Simulation summary

* BeP2N4 (P21/m): r²SCAN density 3.21 g/cm3, E_compound − E_competing phases 158 meV per atom, cohesive energy per atom 4.93 eV/atom
* zinc aluminum telluride (ZnAl₂Te₄) (Pc): HSE06 net spin moment 0.0 μB/atom
* vanadium oxide (VO₂) (Pmma): r2SCAN+U with the gap of HSE06, with independent particles film k at 365 nm 0.56, film n at 365 nm 3.02
* LiCaSnCl5 (P1): r2SCAN+rVV10 net spin moment 0.0 μB/atom